Calculations on Cs3Nd2DyO6 (C2/m) with DFT-r2SCAN yield an electron effective mass of 0.50 m_0.
Calculations on Ca3GeN3 (R-3) with DFT-r2SCAN yield an electron effective mass of 0.87 m_0.
Calculations on Rb2LiYBr6 elpasolite (Fm-3m) with r2SCAN+rVV10 yield an electron effective mass of 1.70 m_0.
With r2SCAN+rVV10, we obtain for Cs2Tm2HfS6 (C2/m) an electron effective mass of 0.63 m_0.